DFT results

| Formula | Space group | System | Method | Remark | Result |
|---|---|---|---|---|---|
| Pd8In | - | (110) film, about 12 Å thick ({100} on the underlying cubic axes) | DFT-HSE06 | - | computed VBM–CBM gap 0.0 eV |
| TiZrCN | #160 | O on the N site (O_N), on 1 of 7 sublattice sites | TM | doubtful: it includes the strain energy of another functional's geometry | ΔE_sub -2.0 eV |
| HfPdZn4 | #191 | Cd on the Zn site (Cd_Zn), on 1 of 24 sublattice sites | HISS | - | electronic DOS in a window of about ±0.4 eV centered on the Fermi energy 0.243 states/eV per atom |
| Fe2SnBiO6 | #146 | neutral Bi antisite on the Sn site (Bi_Sn), supercell of 40 atoms | DFT-HSE06 | not the ground state | electronic DOS in a window of about ±0.4 eV centered on the Fermi energy 0.017 states/eV per atom; net magnetic moment of the simulation cell (spin only) 37 μB; maximum local spin moment 4.141 μB |